compound; symmetry; system; functional; remark; result
a-In–Ga–Zn–O with cation ratio In:Ga:Zn = 1:4:1; -; Ga atom (bonded to 4 O at 1.82 to 1.90 Å), defect-free, melt-quenched sample 2; r2SCAN with semicore states; "such values missed their lab check; a learned potential made the glass"; quadrupole coupling C_Q of ⁷¹Ga 17.0 MHz
α-cristobalite SiO2(101) at a single-silanol coverage of 4.9 groups/nm²; -; "etch step (*O)Si(OH)3 + H2O(g) + NH3(g) → *OH + NH3(g) + Si(OH)4(g) (H2O breaking the last Si-O back bond, with NH3 as the proton's relay; once the site has reacted with 2 H2O), supercell cross-section 1.63 nm²"; r2SCAN+rVV10; not checked against measurements; "co-adsorption energy of both molecules before reaction (negative if bound) -1.34 eV; reaction energy (from the separated reactants to the separated products) 0.69 eV; reaction energy (from the separated reactants to the adsorbed products, before desorption) -1.06 eV; desorption energy of both gaseous products 1.75 eV"
aqueous cleavage of the Si-F bond of Si(OSiH3)(OH)2-F (a cluster model of fluorinated SiO2) by OH⁻; -; 3 extra explicit H2O, [etchant] = 1 M, associative pathway; r2SCAN-D4/SMD//B3LYP-D4; this method missed its lab check; "Gibbs energy barrier at 25 °C (largest rise from the reactants or any minimum reached first) 47.9 kJ/mol; log10 of the Eyring rate per bond in s⁻¹ (25 °C, 1 mol/L of etchant) 4.4"
reaction NiCl2(g) + SiH4(g) → Ni(SiH3)Cl(g) + HCl(g); -; -; ωB97M-V//ωB97X-D3(BJ); not checked against measurements; "reaction enthalpy at 298 K 123.1 kJ/mol; Gibbs energy of reaction at 100 °C and 1 bar 110.7 kJ/mol; Gibbs energy of reaction at 200 °C and 1 bar 107.3 kJ/mol; Gibbs energy of reaction at 300 °C and 1 bar 103.7 kJ/mol; Gibbs energy of reaction at 400 °C and 1 bar 100.1 kJ/mol"
the reaction cod* → cyclo[CCH2CH2CHCHCH2CH2CH]* + H* on Rh(211); -; cod: 1,5-cyclooctadiene; rev-vdW-DF2; -; "C-H distance in the transition state (breaking bond) 1.57 Å; magnitude of the transition state's imaginary frequency (rigid slab) 739 cm-1; net Bader charge on the adsorbate in the transition state -0.21 e; zero-point correction to the forward barrier -0.17 eV"
amorphous In-Ga-Zn oxide (In:Ga:Zn = 5:1:6); -; "O atom (bonded to 3 Zn; 2.81 Å from the defect) at an O vacancy holding one H (charge -1; as H on metal; the missing O was bonded to 2 In and 2 Zn; nearest metals Zn at 2.0 Å, Zn at 2.1 Å, In at 2.1 Å, In at 2.3 Å and In at 3.7 Å)"; LAK on r2SCAN geometries; "such values missed their lab check; a learned potential made the glass; metals trap two of the electrons, and in HSE06 such forms are almost never as stable as charge +1; includes a lasting rearrangement of the glass; the sign means little, as η is near 1"; quadrupole coupling C_Q of ¹⁷O 2.77 MHz
gas-phase reaction AlMe2(NEtMe) → AlHMe2 + MeN=CHMe; -; -; ωB97M-V//PBE0-D3(BJ); not checked against measurements; "reaction enthalpy at 298 K 167.5 kJ/mol; Gibbs energy of reaction at 298 K and 1 bar 117 kJ/mol; Gibbs energy of reaction at 500 K and 1 bar 81 kJ/mol; Gibbs energy of reaction at 700 K and 1 bar 45 kJ/mol"
a-TiO2 with an OH site density of 4.1 sites/nm²; -; inhibitor layer of 3-hexyne (bound by hexyne + H* → C6H11*), simulation cell cross-section 1.46 nm²; rev-vdW-DF2//r2SCAN+rVV10; "r2SCAN+rVV10 missed its lab check on layers' densities and losses; one patch of a glass that a learned potential made; sensitive to the site"; "reaction energy per added molecule (from 0 to 0.7 per nm²) -1.87 eV; reaction energy per added molecule (from 0.7 to 1.4 per nm²) -1.63 eV; reaction energy per added molecule (from 1.4 to 2 per nm²) -1.67 eV; reaction energy per added molecule (from 2 to 2.7 per nm²) -1.50 eV; reaction energy per added molecule (from 2.7 to 3.4 per nm²) -1.14 eV"
amorphous In-Zn-O with In:Zn = 1:1; -; "O atom (bonded to 2 In and 2 Zn; 2.90 Å from the defect) (the higher in shift of 2 such) at an O vacancy holding two H (charge 0; as two H on metals; the missing O was bonded to 4 In; nearest metals In at 2.1 Å, In at 2.1 Å, In at 2.3 Å, In at 2.5 Å and In at 3.5 Å)"; r2SCAN; "not checked against measurements; a learned potential made the glass; includes a lasting rearrangement of the glass; with the core hole its sign may differ"; "initial-state O 1s binding-energy shift (relative to its element's mean in the defect-free film) 0.14 eV; initial-state O 1s binding-energy shift (relative to the same atom without the defect) -0.10 eV"
ordered Hf0.5Zr0.5O2; Pc; N_O, polar orthorhombic phase, Hf and Zr in alternate (001) planes, charge 0, spin 1/2, on the O site with 2 Hf and 1 Zr at a mean 2.11 Å, about C1 symmetry, nucleus: O with 2 Zr at 2.03 to 2.15 Å and 1 Hf at 2.13 Å, 2.82 Å from the atom with the most spin; PBEsol on HSE06 geometries; this charge is never the stable one; "isotropic ¹⁷O hyperfine coupling a -8.27 MHz; axial ¹⁷O hyperfine coupling b (A∥ = a + 2b) -4.89 MHz; quadrupole coupling eQVzz/h of ¹⁷O 1.58 MHz; net spin on the atom (in its Voronoi cell) 0.030 electrons"
the gas-phase reaction WI5 → WI4 + I; -; -; a collision-limit estimate on CCSD(T)//PBE0-D3(BJ); not checked against measurements; "log10 of an upper bound on the high-pressure rate constant in s⁻¹ (200 °C) 2.9; log10 of an upper bound on the high-pressure rate constant in s⁻¹ (300 °C) 5.1; log10 of an upper bound on the high-pressure rate constant in s⁻¹ (400 °C) 6.7"
the aqueous cleavage of the Si-O bond of SiF2-O in the ring SiF2O(SiH2O)4 (a cluster model of SiO2) by HF2⁻; -; 3 further explicit waters, etchant at 1 mol/L, associative path; LC-ωPBE-D3(BJ)/SMD//B3LYP-D4; this method missed its lab check; "Gibbs energy of the fourth transition state relative to the separated reactants (Si-O breaks, 25 °C) 11.1 kJ/mol; Gibbs energy of the product complex relative to the separated reactants (25 °C) -4.6 kJ/mol"
NiAs-type palladium antimonide; -; structure optimized with r2SCAN; PBEsol + Boltzmann transport with a constant mean free path; the same calculation in r2SCAN missed its lab check; "apparent carrier density from the size of the mean Hall coefficient at 295 K 6.07 ×10²² cm⁻³; Hall mobility at 295 K per nm of mean free path 1.01 cm²/(V s)"
low-density amorphous InGaZnO4 (5.24 g/cm³); -; "Zn atom (neighbours O at 1.87, 1.88 and 1.94 Å; nearest metal Ga at 2.68 Å; 2.35 Å from the defect) at an O vacancy (charge +1; the missing O was bonded to 1 In, 1 Ga and 1 Zn; nearest metals Ga at 1.6 Å, Zn at 2.4 Å, In at 3.3 Å, Zn at 3.3 Å and Zn at 3.4 Å)"; HSE06 on r2SCAN geometries; "a learned potential made the glass; this form is never the stable one in HSE06"; "net s spin on the atom (in its PAW sphere) 0.003 electrons; net p spin on the atom (in its PAW sphere) 0.010 electrons; net d spin on the atom (in its PAW sphere) 0.011 electrons"
diamond cubic Si; Fd-3m; interstitial N next to interstitial O, charge +1, Cs symmetry, local vibrational mode: the 3rd highest of 6; r2SCAN; -; "share of the mode's kinetic energy (on the defect's O) 0.78; share of the mode's kinetic energy (on a Si 1.74 Å from the defect's N) 0.10; share of the mode's kinetic energy (on the defect's N) 0.05; share of the mode's kinetic energy (on a Si 1.78 Å from the defect's O) 0.04; angle of the motion from a ⟨111⟩ direction (for the defect's O) 1 degrees"
Ru; Fm-3m; in tension along [100], other stresses relaxed; r2SCAN; -; "transverse strain (along [010], at 1% tensile strain) -0.3 %; transverse strain (along [010], at 2.5% tensile strain) -0.8 %; transverse strain (along [010], at 5% tensile strain) -1.5 %"